Calculated properties

With HSE, we obtain for W<sub>Mo</sub> in Hf<sub>2</sub>MoO<sub>6</sub> (P-1, #2) (site fraction 1/4) a total spin magnetic moment of the cell of 8 Bohr magnetons and a maximum local spin moment of 1.594 Bohr magnetons. Calculations on Sn<sub>P</sub> in CrVO4-type PVO<sub>4</sub> (site fraction 1/6) with r²SCAN+D3(BJ) (remark: not the ground state) yield a total spin magnetic moment of the cell of 11 Bohr magnetons and a maximum local spin moment of 1.646 Bohr magnetons. Calculations on As<sub>Te</sub> in Ra<sub>2</sub>TeF<sub>2</sub> (I4/mmm, #139) (site fraction 1/5) with BEEF-vdW yield a total spin magnetic moment of the cell of 0.999 Bohr magnetons. Calculations on Pb substituting for Tl in NaTlO (Pmmn) (1 in 8) with TASK yield a total spin magnetic moment of the cell of 1 Bohr magnetons and a maximum local spin moment of 0.196 Bohr magnetons.